{"formula": "the reaction Ir(CH2CHCH2)(CO)3* → Ir(CO)3* + CH2CHCH2* on Ir(111)", "xc": "harmonic transition-state theory on rev-vdW-DF2", "remark": "this method missed its lab check on barriers; a bond is so stretched that an adsorbate may be little more than its pieces; a ligand is bound by another atom than usual; it probably has a faster way to split", "lg(k_fwd/s⁻¹) at 200 °C": 6.6, "lg(k_fwd/s⁻¹) at 300 °C": 7.5, "lg(k_fwd/s⁻¹) at 400 °C": 8.2}
{"formula": "the reaction NH2N* → NH2* + N* on Ru(0001)", "xc": "harmonic transition-state theory on r2SCAN+rVV10//rev-vdW-DF2", "remark": "the same calculation in rev-vdW-DF2 missed its lab check on barriers", "lg(k_fwd/s⁻¹) at 200 °C": 7.9, "lg(k_fwd/s⁻¹) at 300 °C": 8.8, "lg(k_fwd/s⁻¹) at 400 °C": 9.5, "log10 of the reverse reaction rate per site in s⁻¹ at unit coverages and 300 °C": -6.5}
{"formula": "dissociation of adsorbed SiI2N(C(CH3)(NCH(CH3)2))(CH(CH3)2) into adsorbed iPr-amd and adsorbed SiI2 on Ni/Si-terminated NiSi(111)", "case": "iPr-amd: N,N'-diisopropylacetamidinate", "xc": "harmonic transition-state theory on optB88-vdW//rev-vdW-DF2", "remark": "the same calculation in rev-vdW-DF2 missed its lab check on barriers; close to its periodic image, so may depend on the cell's size; further bonds break past the saddle", "lg(k_fwd/s⁻¹) at 200 °C": 4.4, "lg(k_fwd/s⁻¹) at 300 °C": 5.9, "lg(k_fwd/s⁻¹) at 400 °C": 7.0}
{"formula": "the reaction SiBr2I* → SiBrI* + Br* on Si-terminated C49-TiSi2(021) (axes a < c < b)", "xc": "harmonic transition-state theory on rev-vdW-DF2", "remark": "this method missed its lab check on barriers; the surface itself rearranges; a bond is so stretched that an adsorbate may be little more than its pieces; the barrier may be far too high, as the path may not begin at the reactant's lowest pose", "lg(k_fwd/s⁻¹) at 200 °C": 5.6, "lg(k_fwd/s⁻¹) at 300 °C": 6.9, "lg(k_fwd/s⁻¹) at 400 °C": 7.8}
{"formula": "the reaction MoCp2Cl2* + O* → MoCpCl2* + cyclo[CH(O)CHCHCHCH]* on Mo(110)", "xc": "harmonic transition-state theory on RPBE//rev-vdW-DF2", "remark": "the barrier may be far too high, as the path may not begin at the reactant's lowest pose; only an estimate, as no saddle converged; further bonds break past the saddle", "base-10 logarithm of the per-site forward rate constant in s⁻¹ at 200 °C and unit coverages": 4.1, "base-10 logarithm of the per-site forward rate constant in s⁻¹ at 300 °C and unit coverages": 5.6, "base-10 logarithm of the per-site forward rate constant in s⁻¹ at 400 °C and unit coverages": 6.7, "log10 of the reverse reaction rate per site in s⁻¹ at unit coverages and 300 °C": -3.1}
{"formula": "Ti(NH)Cl4* → Ti(NH)Cl3* + Cl* on N/Ti-terminated TiN(100)", "xc": "harmonic transition-state theory on r2SCAN+rVV10//rev-vdW-DF2", "remark": "the same calculation in rev-vdW-DF2 missed its lab check on barriers", "lg(k_fwd/s⁻¹) at 200 °C": 6.9, "lg(k_fwd/s⁻¹) at 300 °C": 7.9, "lg(k_fwd/s⁻¹) at 400 °C": 8.6, "log10 of the reverse reaction rate per site in s⁻¹ at unit coverages and 300 °C": 0.7}
{"formula": "surface reaction Al(C2H5)2F_ads → Al(C2H5)F_ads + C2H5_ads on RuAl(100), Al termination", "xc": "harmonic transition-state theory on r2SCAN+rVV10//rev-vdW-DF2", "remark": "the same calculation in rev-vdW-DF2 missed its lab check on barriers", "lg(k_fwd/s⁻¹) at 200 °C": 0.0, "lg(k_fwd/s⁻¹) at 300 °C": 2.3, "lg(k_fwd/s⁻¹) at 400 °C": 3.8, "log10 of the reverse reaction rate per site in s⁻¹ at unit coverages and 300 °C": 7.2, "log10 of the probability of reaction per surface impingement from the gas at 300 °C": 0.0}
{"formula": "CH2CHCH_ads → CHCHCH_ads + H_ads on silicon-terminated CoSi2(111)", "xc": "harmonic transition-state theory on RPBE//rev-vdW-DF2", "lg(k_fwd/s⁻¹) at 200 °C": 8.8, "lg(k_fwd/s⁻¹) at 300 °C": 9.6, "lg(k_fwd/s⁻¹) at 400 °C": 10.1, "log10 of the reverse reaction rate per site in s⁻¹ at unit coverages and 300 °C": 8.9}
{"formula": "C2H5* → C2H4* + H* on the Si-terminated (10-11) surface of hexagonal MoSi2", "xc": "harmonic transition-state theory on RPBE//rev-vdW-DF2", "remark": "the surface itself rearranges", "lg(k_fwd/s⁻¹) at 200 °C": -3.4, "lg(k_fwd/s⁻¹) at 300 °C": -0.7, "lg(k_fwd/s⁻¹) at 400 °C": 1.2, "log10 of the reverse reaction rate per site in s⁻¹ at unit coverages and 300 °C": -0.6}
{"formula": "the reaction SiN* → N* + Si* on Si-terminated MnP-type RhSi(011) (axes b < a < c)", "xc": "harmonic transition-state theory on rev-vdW-DF2", "remark": "this method missed its lab check on barriers", "lg(k_fwd/s⁻¹) at 200 °C": -0.2, "lg(k_fwd/s⁻¹) at 300 °C": 2.1, "lg(k_fwd/s⁻¹) at 400 °C": 3.7, "log10 of the reverse reaction rate per site in s⁻¹ at unit coverages and 300 °C": 9.0}
{"formula": "Rh(PF3)2* → Rh(PF3)* + PF3* on Rh(211)", "xc": "harmonic transition-state theory on RPBE//rev-vdW-DF2", "remark": "the saddle is mainly another motion than the bond's breaking", "lg(k_fwd/s⁻¹) at 200 °C": 11.3, "lg(k_fwd/s⁻¹) at 300 °C": 11.5, "lg(k_fwd/s⁻¹) at 400 °C": 11.6, "log10 of the reverse reaction rate per site in s⁻¹ at unit coverages and 300 °C": 8.1}
{"formula": "the reaction Al(CH3)2Cl2* + RhCl2* → Al(CH3)Cl2* + Rh(CH3)Cl2* on Al/Rh-terminated RhAl(110)", "xc": "harmonic transition-state theory on rev-vdW-DF2", "remark": "this method missed its lab check on barriers; a lower path, on which other bonds change too, may exist", "base-10 logarithm of the per-site forward rate constant in s⁻¹ at 200 °C and unit coverages": 0.6, "base-10 logarithm of the per-site forward rate constant in s⁻¹ at 300 °C and unit coverages": 2.7, "base-10 logarithm of the per-site forward rate constant in s⁻¹ at 400 °C and unit coverages": 4.1, "log10 of the reverse reaction rate per site in s⁻¹ at unit coverages and 300 °C": 0.7}
{"formula": "CH3C(C)CH* → CH3CC* + CH* on Al/Sc-terminated Al3Sc(111)", "xc": "harmonic transition-state theory on RPBE//rev-vdW-DF2", "lg(k_fwd/s⁻¹) at 200 °C": 0.2, "lg(k_fwd/s⁻¹) at 300 °C": 2.5, "lg(k_fwd/s⁻¹) at 400 °C": 4.2, "log10 of the reverse reaction rate per site in s⁻¹ at unit coverages and 300 °C": 10.0}
{"formula": "the reaction Co(CO)3(NO)* + O* → Co(CO)2(NO)* + CO2* on Co(0001)", "xc": "harmonic transition-state theory on r2SCAN+rVV10//rev-vdW-DF2", "remark": "the same calculation in rev-vdW-DF2 missed its lab check on barriers; a ligand is bound by another atom than usual; its magnetic state may differ from rev-vdW-DF2's; only an estimate, as no saddle converged", "base-10 logarithm of the per-site forward rate constant in s⁻¹ at 200 °C and unit coverages": -2.3, "base-10 logarithm of the per-site forward rate constant in s⁻¹ at 300 °C and unit coverages": 0.6, "base-10 logarithm of the per-site forward rate constant in s⁻¹ at 400 °C and unit coverages": 2.6}
{"formula": "elementary step CCHCH2CH(O)CHC* + O* → CCHCH(O)CH2CC* + OH* on W(110)", "xc": "harmonic transition-state theory on r2SCAN+rVV10//rev-vdW-DF2", "remark": "the same calculation in rev-vdW-DF2 missed its lab check on barriers", "base-10 logarithm of the per-site forward rate constant in s⁻¹ at 200 °C and unit coverages": -3.2, "base-10 logarithm of the per-site forward rate constant in s⁻¹ at 300 °C and unit coverages": -0.4, "base-10 logarithm of the per-site forward rate constant in s⁻¹ at 400 °C and unit coverages": 1.6, "log10 of the reverse reaction rate per site in s⁻¹ at unit coverages and 300 °C": 1.7}
{"formula": "the reaction Cu(hfac)* → Cu* + hfac* on Cu(111)", "case": "hfac: hexafluoroacetylacetonate", "xc": "harmonic transition-state theory on rev-vdW-DF2", "remark": "this method missed its lab check on barriers", "lg(k_fwd/s⁻¹) at 200 °C": 5.7, "lg(k_fwd/s⁻¹) at 300 °C": 7.0, "lg(k_fwd/s⁻¹) at 400 °C": 7.9, "log10 of the reverse reaction rate per site in s⁻¹ at unit coverages and 300 °C": 11.8}